{"formula": "Ba2 O6 Se1 Sr1", "sg": "#225", "xc": "DFT-PBEsol", "energy of formation [eV/atom]": -2.22}
{"formula": "Co2 O6 Sb1 Sc1", "sg": "#146", "xc": "optB86b-vdW", "remark": "not the ground state", "net moment [μB/atom]": 0.60}
{"formula": "Au1 Br3 Cs3 Rb1", "sg": "#38", "xc": "BEEF-vdW", "mean electron mass [m_e]": 0.66}
{"formula": "Li2MgCdN2", "sg": "R3m", "case": "on the lattice of Li2MgZnN2", "xc": "BEEF-vdW", "calculated smallest direct gap [eV]": 0.963}
{"formula": "H1 Rb1 Sn1", "sg": "#11", "xc": "DFT-r2SCAN", "volume [Å³/atom]": 30.7}
{"formula": "rock-salt niobium(IV) carbide", "case": "+5.4% shear deformation between [110] and [001]", "xc": "vdW-DF3-opt1", "density of states within about 0.2 eV of the Fermi level [states/eV per atom]": 0.371, "mean Fermi velocity [10⁵ m/s]": 7.837, "energy relative to the unstrained cell [meV/atom]": 17.23, "shear stress [GPa]": 9.308}
{"formula": "Hf1 Mo1 Ti1 Zn1", "sg": "#99", "xc": "DFT (LDA)", "energy of formation [eV/atom]": -0.21}
{"formula": "Al7 Pt1", "sg": "#225", "xc": "PET-OMat-S (machine-learned potential)", "bulk modulus [GPa]": 83}
{"formula": "Au1 Ca4 Cu1", "sg": "#97", "case": "(001) plane strained biaxially by +2%, remaining dimensions unchanged", "xc": "DFT-PBEsol", "lowest optical phonon at the zone centre (negative if imaginary) [cm⁻¹]": -46.82}
{"formula": "In2 Ni1 Pd5 Sn4", "sg": "#71", "xc": "DFT-PBEsol", "volume [Å³/atom]": 19.5}
{"formula": "CdZn4O5", "sg": "R3m", "case": "+2% biaxial strain in the (0001) plane", "xc": "MACE-MPA-0 (machine-learned potential)", "remark": "without LO-TO splitting", "top optical phonon [cm-1]": 528}
{"formula": "Cs1 F1 H2 Sr1", "sg": "#123", "case": "biaxially strained by +3% in the (001) plane", "xc": "DFT-r2SCAN", "lowest optical phonon at the zone centre (negative if imaginary) [cm⁻¹]": 24.90, "mean electronic relative permittivity": 2.690, "long-wavelength refractive index (mean over directions)": 1.640, "birefringence (extraordinary less ordinary index)": -0.020}
{"formula": "Al3 Ni2", "sg": "#139", "xc": "DFT-HSE06", "density of states within about 0.2 eV of the Fermi level [states/eV per atom]": 0.186}
{"formula": "Ag1 Si2 V1", "sg": "#123", "xc": "DFT-PBEsol", "remark": "doubtful: the cell is unstable against strain in DFT", "elastic constant C11 [GPa]": 278.2, "elastic constant C12 [GPa]": 69.18, "elastic constant C13 [GPa]": 73.37, "elastic constant C33 [GPa]": 199.5, "elastic constant C44 [GPa]": -92.62}
{"formula": "Bi1 Ca2 Sb2", "sg": "#71", "xc": "DFT-HSE06", "density of states within about 0.2 eV of the Fermi level [states/eV per atom]": 0.347}
{"formula": "Ba1 Si1 Te3", "sg": "#2", "xc": "DFT-PBEsol", "remark": "without LO-TO splitting", "top optical phonon [cm-1]": 375}